Relaxed structures from a DFT study of the aqueous oxidation of the Si-Ge bond of Si(GeH3)3-GeH3 (a cluster model of SiGe) by H2SO5; 3 further explicit waters, its parts already together, one-step oxidation

They can include metastable forms and fragments. Learned potentials proposed many of the starting structures.

The reactants' complex (4 Ge, 20 H, 8 O, 1 S and 1 Si atoms, singlet), relaxed in B3LYP-D4 in a continuum of water:
34
pbc="F F F"
Ge -0.472 1.574 -4.348
Si -0.605 1.054 -2.015
Ge -2.547 -0.315 -1.706
Ge -0.785 3.12 -0.827
Ge 1.429 -0.063 -1.421
O -1.351 0.218 1.812
O -0.771 -0.853 1.049
S -1.123 -2.323 1.734
O -2.547 -2.522 1.616
O -0.662 -2.227 3.121
O -0.29 -3.157 0.885
O 2.52 -2.631 1.336
O 1.098 1.132 2.641
O 1.784 -1.272 3.353
H -1.735 2.328 -4.819
H -0.347 0.288 -5.196
H 0.755 2.462 -4.651
H -3.299 0.005 -0.401
H -2.176 -1.812 -1.714
H -3.525 -0.069 -2.879
H 0.35 4.078 -1.253
H -0.69 2.922 0.699
H -2.129 3.813 -1.139
H 1.277 -1.594 -1.524
H 2.554 0.365 -2.392
H 1.901 0.28 0.005
H -0.531 0.629 2.195
H 1.633 -0.302 3.09
H 1.632 -2.915 1.027
H 1.178 1.834 3.308
H 2.874 -2.088 0.613
H 1.545 1.47 1.846
H 0.857 -1.662 3.416
H 2.2 -1.767 2.54

The products' complex (4 Ge, 20 H, 8 O, 1 S and 1 Si atoms, singlet), relaxed in B3LYP-D4 in a continuum of water:
34
pbc="F F F"
Ge -2.233 0.11 -1.798
Si -0.093 -0.953 -1.655
Ge 1.17 -0.456 -3.633
Ge -0.349 -3.322 -1.392
Ge 2.431 -0.761 0.253
O 0.694 -0.328 -0.286
O 0.555 0.106 3.372
S -0.857 -0.246 3.196
O -1.343 -1.239 4.132
O -1.717 0.937 3.112
O -0.954 -0.986 1.781
O 0.379 2.27 0.199
O -1.995 2.62 1.003
O 1.53 2.486 2.451
H -2.088 1.619 -2.087
H -3.042 -0.061 -0.497
H -3.022 -0.533 -2.957
H 1.711 0.988 -3.57
H 2.361 -1.415 -3.832
H 0.244 -0.577 -4.862
H -0.952 -3.922 -2.679
H 1.019 -3.989 -1.139
H -1.281 -3.662 -0.21
H 2.248 -1.83 1.332
H 2.99 0.564 0.767
H 3.112 -1.28 -1.017
H 1.229 1.638 2.861
H -1.99 1.992 1.766
H 0.482 1.301 -0.036
H -0.337 -0.602 1.1
H -0.62 2.42 0.447
H -2.683 2.296 0.401
H 0.903 2.401 1.086
H 2.496 2.414 2.389
